Calculated properties

CuAgZnSiS2Te2 in C2 by SevenNet-0 (machine-learned potential) → Voigt–Reuss–Hill shear modulus 13.28 GPa, isotropic Young's modulus in the Voigt–Reuss–Hill (VRH) scheme 36.54 GPa, frequency of the highest optical mode at Γ in the computed cell 396.7 cm-1, mixing energy relative to Cu2ZnSiS2Te2 and Ag2ZnSiS2Te2 in the Fmm2 structure 1.503 meV atom⁻¹, ν_H 0.375, longitudinal sound velocity v_l (polycrystalline) 3.645 km/s